DFT results

Task: estimate the hybrid DFT (HSE06) result for VNiSi in C2/m, monoclinic.
Answer: calculated electronic band gap 0.0 eV

Task: estimate the HSE06+D3 result for NaInP2Se3S3 in P1.
Answer: calculated electronic band gap 2.5 eV

Task: estimate the GLLB-SC result for Hf3SiO8 in I-42m.
Answer: calculated electronic band gap 7.6 eV

Q: What does SCAN0 give for ordered AlP$_{0.75}$As$_{0.25}$ in Amm2, orthorhombic (-3% equibiaxial strain in (010))?
A: The calculated electronic band gap is 2.5 eV.